First-principles data

| compound | space group | functional | remark | result |
|---|---|---|---|---|
| CdSiN2 | I-42d | r2SCAN meta-GGA | signs depend on the cell's orientation | e14 coefficient 0.60 C m⁻²; e36 coefficient 0.50 C m⁻² |
| AgCd2InS4 | I-42m | r2SCAN+rVV10 and r2SCAN | signs depend on the cell's orientation | e14 coefficient -0.35 C m⁻²; e36 coefficient -0.33 C m⁻² |
| 10H-silicon carbide | P3m1 | r2SCAN meta-GGA | signs depend on the cell's orientation | e15 coefficient 0.02 C m⁻²; e22 coefficient 0.00 C m⁻²; e31 coefficient -0.02 C m⁻²; e33 coefficient 0.07 C m⁻² |
| CdGaSbSe | R3m | r2SCAN+rVV10 and r2SCAN | signs depend on the cell's orientation | e15 coefficient -0.01 C m⁻²; e22 coefficient -0.02 C m⁻²; e31 coefficient -0.02 C m⁻²; e33 coefficient -0.08 C m⁻² |
| BaTeF6 | Fdd2 | r2SCAN meta-GGA | signs depend on the cell's orientation | e15 coefficient 0.17 C m⁻²; e24 coefficient -0.02 C m⁻²; e31 coefficient 0.36 C m⁻²; e32 coefficient 0.19 C m⁻²; e33 coefficient 0.75 C m⁻² |
| chalcopyrite MgGeSb2 | - | r2SCAN+rVV10 and r2SCAN | signs depend on the cell's orientation | e14 coefficient 0.05 C m⁻²; e36 coefficient -0.02 C m⁻² |
| strontium dodecahydro-closo-dodecaborate (SrB12H12) | P31c | r2SCAN meta-GGA | signs depend on the cell's orientation | e11 coefficient 0.13 C m⁻²; e15 coefficient 0.04 C m⁻²; e31 coefficient 0.04 C m⁻²; e33 coefficient -0.06 C m⁻² |
| Sn4SeS3 | Pm | r2SCAN+rVV10 and r2SCAN | signs depend on the cell's orientation | e11 coefficient 0.17 C m⁻²; e12 coefficient 0.07 C m⁻²; e13 coefficient -0.12 C m⁻²; e15 coefficient -0.04 C m⁻²; e24 coefficient 0.02 C m⁻²; e26 coefficient 0.15 C m⁻² |
| Ca6Co(CN2)2N3 | P21212 | r2SCAN and PBEsol+U | signs depend on the cell's orientation | e14 coefficient -0.60 C m⁻²; e25 coefficient -0.08 C m⁻²; e36 coefficient -0.19 C m⁻² |
| monoclinic cadmium(II) hydroxide | - | r2SCAN meta-GGA | signs depend on the cell's orientation | e11 coefficient -0.53 C m⁻²; e12 coefficient -0.38 C m⁻²; e13 coefficient -0.07 C m⁻²; e15 coefficient 0.10 C m⁻²; e24 coefficient -0.17 C m⁻²; e26 coefficient -0.55 C m⁻² |
| KSbB2O6 | Cc | r2SCAN meta-GGA | signs depend on the cell's orientation | e11 coefficient -0.05 C m⁻²; e12 coefficient -0.07 C m⁻²; e13 coefficient -0.08 C m⁻²; e15 coefficient -0.07 C m⁻²; e24 coefficient -0.14 C m⁻²; e26 coefficient -0.11 C m⁻² |
| BaSrAl4O8 | Imm2 | r2SCAN meta-GGA | signs depend on the cell's orientation | e15 coefficient 0.10 C m⁻²; e24 coefficient 0.01 C m⁻²; e31 coefficient -0.14 C m⁻²; e32 coefficient 0.21 C m⁻²; e33 coefficient -1.19 C m⁻² |